Computed values

DFT (LDA) run on SrZrO3 perovskite, (110) film at 0% biaxial strain, space group P-1 (remark: not checked against measurements) finished: strain-induced energy change ΔE from the zero-stress state = 1.0 meV per formula unit, ⟨σ∥⟩ (tension positive) = -0.1 GPa
DFT-PBEsol run on rutile-type TiO2 with 2 substitutional Al on the Ti sublattice and 1 vacancy on the O sublattice per 16-formula-unit cell, lowest arrangement found, (101) film strained 50% of the way to the lattice of IrO2, space group P1 (remark: not checked against measurements; the rutile cell can't hold a distortion that may lower it; functionals give different space groups; for one orientation of the dopants) finished: strain-induced energy change ΔE from the zero-stress state = 1.9 meV per formula unit, ⟨σ∥⟩ (tension positive) = -1.2 GPa, in-plane strain imposed via the basal lattice parameter (positive = tensile) = -1.17 %, in-plane lattice-mismatch strain via c (negative if compressive) = 3.78 %
DFT (LDA) run on Ruddlesden-Popper form of Sr2TiO4, (001) film clamped to the lattice of SrRuO3, space group I4/mmm (remark: not checked against measurements) finished: strain-induced energy change ΔE from the zero-stress state = 10.5 meV per formula unit, ⟨σ∥⟩ (tension positive) = 2.3 GPa, biaxial epitaxial strain η (negative = compressive, positive = tensile) = 0.78 %
r2SCAN+rVV10 run on rutile TiO2 with 1 Hf for Ti in 8 formula units, (001) film at 0% biaxial strain, space group C2/m (remark: not checked against measurements) finished: strain-induced energy change ΔE from the zero-stress state = 0.0 meV per formula unit, ⟨σ∥⟩ (tension positive) = 0.0 GPa
DFT (LDA) run on TiO2 (anatase), (001) film at +2% biaxial strain, space group I41/amd (remark: not checked against measurements) finished: strain-induced energy change ΔE from the zero-stress state = 25.6 meV per formula unit, ⟨σ∥⟩ (tension positive) = 6.2 GPa
r2SCAN+rVV10 run on Ruddlesden-Popper Sr5Ti4O13, (001) film at 0% biaxial strain, space group Ccce (remark: not checked against measurements) finished: strain-induced energy change ΔE from the zero-stress state = 0.0 meV per formula unit, ⟨σ∥⟩ (tension positive) = 0.0 GPa
DFT-PBEsol run on perovskite (SrTiO3)_4 containing 3 substitutional Ba at Sr positions, lowest arrangement found, (111) film clamped to the lattice of SrRuO3, space group Pm (remark: not checked against measurements; for one orientation of the dopants) finished: strain-induced energy change ΔE from the zero-stress state = 33.3 meV per formula unit, ⟨σ∥⟩ (tension positive) = -5.7 GPa, biaxial epitaxial strain η (negative = compressive, positive = tensile) = -1.65 %
r2SCAN+rVV10 run on rutile-type TiO2 with 2 substitutional Sc on the Ti sublattice and 1 vacancy on the O sublattice per 8-formula-unit cell, lowest arrangement found, (110) film clamped to the lattice of MoO2, space group Cm (remark: not checked against measurements; for one orientation of the dopants) finished: strain-induced energy change ΔE from the zero-stress state = 289.3 meV per formula unit, ⟨σ∥⟩ (tension positive) = -4.0 GPa, in-plane strain imposed via the basal lattice parameter (positive = tensile) = 4.55 %, in-plane lattice-mismatch strain via c (negative if compressive) = -8.97 %
DFT-PBEsol run on Be-doped rock-salt MgO (1 Be replacing Mg in 16 formula units), (111) film at -2% biaxial strain, space group Cm (remark: not checked against measurements) finished: strain-induced energy change ΔE from the zero-stress state = 14.6 meV per formula unit, ⟨σ∥⟩ (tension positive) = -7.3 GPa
DFT-PBEsol run on rutile-type TiO2 with 2 substitutional Al on the Ti sublattice and 1 vacancy on the O sublattice per 8-formula-unit cell, lowest arrangement found, (101) film strained 50% of the way to the lattice of RuO2, space group P1 (remark: not checked against measurements) finished: strain-induced energy change ΔE from the zero-stress state = 1.2 meV per formula unit, ⟨σ∥⟩ (tension positive) = -1.1 GPa, in-plane strain imposed via the basal lattice parameter (positive = tensile) = -0.90 %, in-plane lattice-mismatch strain via c (negative if compressive) = 2.48 %
DFT (LDA) run on Ruddlesden-Popper form of Ba3Zr2O7, (001) film at -2% biaxial strain, space group Ccce (remark: not checked against measurements) finished: strain-induced energy change ΔE from the zero-stress state = 120.7 meV per formula unit, ⟨σ∥⟩ (tension positive) = -4.6 GPa
DFT (LDA) run on rutile-type TiO2 with 2 substitutional Al on the Ti sublattice and 1 vacancy on the O sublattice per 16-formula-unit cell, lowest arrangement found, (101) film clamped to the lattice of MoO2, space group P1 (remark: not checked against measurements; the rutile cell can't hold a distortion that may lower it; for one orientation of the dopants) finished: strain-induced energy change ΔE from the zero-stress state = 113.9 meV per formula unit, ⟨σ∥⟩ (tension positive) = 11.7 GPa, in-plane strain imposed via the basal lattice parameter (positive = tensile) = 6.13 %, in-plane lattice-mismatch strain via c (negative if compressive) = -5.30 %
DFT-PBEsol run on (Al, F) co-doped rutile TiO2 with 1 Al replacing Ti and 1 F replacing O in 8 formula units, lowest arrangement found, (110) film clamped to the lattice of SnO2, space group P1 (remark: not checked against measurements) finished: strain-induced energy change ΔE from the zero-stress state = 301.6 meV per formula unit, ⟨σ∥⟩ (tension positive) = 16.4 GPa, in-plane strain imposed via the basal lattice parameter (positive = tensile) = 4.07 %, in-plane lattice-mismatch strain via c (negative if compressive) = 9.43 %
DFT-PBEsol run on CaHfO3 perovskite, (110) film at 0% biaxial strain, space group P-1 (remark: not checked against measurements) finished: strain-induced energy change ΔE from the zero-stress state = 9.5 meV per formula unit, ⟨σ∥⟩ (tension positive) = -0.3 GPa
DFT-PBEsol run on perovskite SrTiO3 with 1 Hf for Ti in 4 formula units, (001) film at -1% biaxial strain, space group P1 (remark: not checked against measurements; functionals give different space groups; for one orientation of the dopants) finished: strain-induced energy change ΔE from the zero-stress state = 1.9 meV per formula unit, ⟨σ∥⟩ (tension positive) = -1.0 GPa
DFT (LDA) run on CaTiO3 perovskite, (110) film at 0% biaxial strain, space group P-1 (remark: not checked against measurements) finished: strain-induced energy change ΔE from the zero-stress state = 3.7 meV per formula unit, ⟨σ∥⟩ (tension positive) = -0.2 GPa